First-principles data

When La₂Rh₄CuSn₃ (space group P4̄m2) is calculated with HSEsol, the density of states within about 0.4 eV of the Fermi level is 0.461 states/eV per atom.
We ran mTASK on Pt₄Pd₄Bi (space group I4/mmm) and found that its density of states within about 0.4 eV of the Fermi level is 0.899 states/eV per atom.
We ran HSE06 on Ca substituting for Sr (3-fold site) in Sr5Bi3 (space group P63/mcm) (1 in 20) and found that its density of states within about 0.4 eV of the Fermi level is 0.234 states/eV per atom.
We ran PBEsol on a neutral Mg-on-Ni antisite in Mg2Rh5NiB2 (space group P4/mbm) (40-atom cell) and found that its density of states within about 0.4 eV of the Fermi level is 0.582 states/eV per atom, its spin polarisation near the Fermi level is -13.22 %, its net spin moment of the cell is 2.193 μB and its largest spin moment on one atom is 0.686 μB.
We ran SOGGA on Zn replacing Au (site 4 of 5) in Sr₄Au₅Ge₃ (space group Cm) (1 in 15) and found that its density of states within about 0.4 eV of the Fermi level is 0.353 states/eV per atom.
We ran r²SCAN on neutral Ca on the Pd site in Ca₆Pd₂Ge (space group P31m) (27-atom cell) and found that its density of states within about 0.4 eV of the Fermi level is 0.598 states/eV per atom.
We ran r²SCAN on a neutral missing Ca atom in Ca₂Pt₄Zn₃Ga (space group P4̄m2) (30-atom cell) and found that its density of states within about 0.4 eV of the Fermi level is 0.301 states/eV per atom.
When HfZr₂Ti₂N₅ (space group Immm) is calculated with r²SCAN, the density of states within about 0.4 eV of the Fermi level is 0.402 states/eV per atom.
When Ti₂MoWGe₄Si₄ (space group C222) is calculated with HSE06, the density of states within about 0.4 eV of the Fermi level is 0.231 states/eV per atom, the shear modulus (Hill average) is 117.6 GPa, the Young's modulus (Hill average) is 284.1 GPa, the highest zone-centre vibration of the computed cell is 412.1 cm⁻¹, the energy of mixing from TiWGe2Si2 and TiMoGe2Si2 in the F222 structure is -0.154 meV/atom and the Poisson's ratio (Hill average) is 0.208.
We ran r²SCAN on ZnSn₃Te₄ (space group P4/mmm) and found that its density of states within about 0.4 eV of the Fermi level is 0.197 states/eV per atom.
We ran PBEsol on Pb replacing In in Ti₂NbIn (space group Fm3̄m) (1 in 8) and found that its density of states within about 0.4 eV of the Fermi level is 0.930 states/eV per atom.
We ran AM05 on a neutral Sc vacancy (14-fold site) in Sc3Ru4Si (space group P4/mmm) (32-atom cell) and found that its density of states within about 0.4 eV of the Fermi level is 0.868 states/eV per atom.
We ran PBEsol on a neutral missing Fr atom in Fr₂AgF₆ (space group Fm3̄m) (36-atom cell) (remark: doubtful: the average over energy may be far from the value at the Fermi level itself, and can even change the other way) and found that its density of states within about 0.4 eV of the Fermi level is 0.624 states/eV per atom.
When Fe₇Co₅Ni₂ (space group P4/mmm) is calculated with WC, the density of states within about 0.4 eV of the Fermi level is 1.014 states/eV per atom, the spin polarisation near the Fermi level is -70.99 % and the largest spin moment on one atom is 2.739 μB.
When a neutral missing Te atom (site 2 of 4) in TaV₃Te₈ (space group P6̄m2) (36-atom cell) is calculated with r2SCAN+D3(BJ), the density of states within about 0.4 eV of the Fermi level is 0.418 states/eV per atom, the spin polarisation near the Fermi level is 46.50 %, the net spin moment of the cell is 9.509 μB and the largest spin moment on one atom is 1.421 μB.
When Sc substituting for Cu (site 2 of 2) in Cu3Nb2O8 (space group P-1) (8.33% Sc) is calculated with PBEsol (remark: not the ground state), the density of states within about 0.4 eV of the Fermi level is 0.240 states/eV per atom, the spin polarisation near the Fermi level is -40.75 %, the net spin moment of the cell is 9.972 μB and the largest spin moment on one atom is 0.590 μB.
When Ta replacing Hf (next to 6 C) in Hf₄NbC₄N (space group R3̄m) (1 in 16) is calculated with PBEsol, the density of states within about 0.4 eV of the Fermi level is 0.240 states/eV per atom.
We ran r²SCAN on Li replacing Fe in L12 Fe₃Ge (1 in 24) and found that its density of states within about 0.4 eV of the Fermi level is 0.535 states/eV per atom, its spin polarisation near the Fermi level is -8.25 %, its net spin moment of the cell is 55.85 μB and its largest spin moment on one atom is 2.545 μB.
We ran LAK on Ni replacing Pd in Pd₂AgSn (space group Fm3̄m) (25% Ni) and found that its density of states within about 0.4 eV of the Fermi level is 0.467 states/eV per atom.
We ran r2SCAN+SOC on a neutral missing Ta atom in TaIrRhZn (space group I4̄m2) (32-atom cell) and found that its density of states within about 0.4 eV of the Fermi level is 0.380 states/eV per atom.
We ran AM05 on NbVP (space group P31m) and found that its density of states within about 0.4 eV of the Fermi level is 0.633 states/eV per atom.
We ran LDA on Y₂Co₁₂P₇ (space group P6̄) (remark: doubtful: the cells may differ in a second way, such as a distortion that only some of them made, so their differences needn't come from the stated change) and found that its density of states within about 0.4 eV of the Fermi level is 0.795 states/eV per atom, its spin polarisation near the Fermi level is -15.35 % and its largest spin moment on one atom is 0.787 μB.
We ran HSE06 on CaGa4 (space group I4/mmm) and found that its density of states within about 0.4 eV of the Fermi level is 0.208 states/eV per atom.
We ran LDA on BaHfP₂ (space group C2/m) and found that its density of states within about 0.4 eV of the Fermi level is 0.222 states/eV per atom.